Calculated properties

Formula	Symmetry	System	Method	Remark	Result
InAsSe3	Cmc21	Se-site vacancy (V(Se)), Wyckoff position 4a at (0, 0.08, 0.34), chemical potentials most favourable to the defect	r2SCAN+rVV10 with HSE06 band edges	further charges may be stable	formation energy (charge +2, Fermi level at VBM) 0.08 eV; formation energy (charge +1, Fermi level at VBM) 1.26 eV; formation energy (charge 0, Fermi level at VBM) 1.73 eV; formation energy (charge -1, Fermi level at VBM) 2.65 eV; formation energy (charge -2, Fermi level at VBM) 3.56 eV; formation energy (charge -3, Fermi level at VBM) 4.92 eV
strontium metasilicate	P-1	Li-on-Sr substitution (Li(Sr)), Wyck. 2i, x/a = 0.41, y/b = 0.77, z/c = 0.35	hybrid DFT (HSE06)	further charges may be stable	(0/−) defect level above the top of the valence band 0.68 eV; (0/−) defect level below the bottom of the conduction band 5.51 eV
calcium vanadium nitride Ca3VN3	Cmcm	(110) face, top layer Ca, then N and Ca	DFT (r2SCAN)	-	energy of the lowest unoccupied surface state below the CBM 0.34 eV; average surface stress (f_xx + f_yy)/2 (positive in tension) -1.7 N/m
ferroelectric orthorhombic hafnium oxide	-	Zr-vacancy pair (Zr(Hf)–V(Hf))	hybrid DFT (HSE06)	the host may rearrange around Zr_Hf–v_Hf(-1); Zr_Hf–v_Hf can rearrange into a lower defect	(−/2−) defect level above the top of the valence band 1.83 eV; (−/2−) defect level below the bottom of the conduction band 4.25 eV
Zr8ON2	C2/m	neutral Zr-site vacancy (V(Zr)), under Zr-rich conditions, 4i site with fractional coordinates 0.17, 0, 0.73	DFT (r2SCAN)	-	ΔE_f without atomic relaxation 3.24 eV; change in total magnetic moment 0.0 Bohr magnetons
α-alumina	-	N-on-O substitution (N(O))	hybrid DFT (HSE06)	-	total magnetic moment in charge state +3 0 Bohr magnetons; total magnetic moment in charge state +2 1 Bohr magnetons; total magnetic moment in charge state 0 1 Bohr magnetons; total magnetic moment in charge state -1 0 Bohr magnetons
pyrite-type tin dioxide	-	Sn-site vacancy (V(Sn)), growth conditions most conducive to defect formation	r2SCAN with HSE06 band edges	further charges may be stable	formation energy (charge +4, Fermi level at VBM) 2.92 eV; formation energy (charge +3, Fermi level at VBM) 3.96 eV; formation energy (charge +2, Fermi level at VBM) 5.23 eV; formation energy (charge +1, Fermi level at VBM) 6.87 eV; formation energy (charge 0, Fermi level at VBM) 8.31 eV; formation energy (charge -1, Fermi level at VBM) 10.45 eV
orthorhombic silver indium sulfide	-	antisite In on the S sublattice (In(S)), Wyckoff position 4a at (0.09, 0.13, 0.38), chemical potentials most favourable to the defect	r2SCAN with HSE06 band edges	further charges may be stable	formation energy with the Fermi level at midgap 2.45 eV
HfSnO4	Cmmm	Hf vacancy	r2SCAN with HSE06 band edges	-	N_unpaired (q = -3) 1; N_unpaired (q = -4) 0.00
lanthanum palladium arsenide LaPdAs2	Cmcm	(001) face, top layer LaPdAs2, then LaPdAs2	DFT (r2SCAN)	-	outward shift δz of outer La atoms with respect to mid-slab -0.33 Å; outward shift δz of outer Pd atoms with respect to mid-slab -0.12 Å
cadmium pyroborate	P-1	Er-on-Cd substitution (Er(Cd)), Wyck. 2i, x/a = 0.25, y/b = 0.78, z/c = 0.63	r2SCAN with HSE06 band edges	4f levels left out	(+/0) defect level above the top of the valence band 4.28 eV; (+/0) defect level below the bottom of the conduction band 0.08 eV
silver cadmium indium selenide AgCd2InSe4	I-42m	In-site vacancy (V(In))	r2SCAN+rVV10 with HSE06 band edges	further charges may be stable	ZPL (h⁺ capture at q = -1) 0.70 eV; Franck–Condon shift for hole capture at charge -1 0.12 eV; luminescence peak if a centre of charge -1 captures a hole radiatively 0.58 eV; PL band width W(300 K) for hole capture by the -1 state 0.19 eV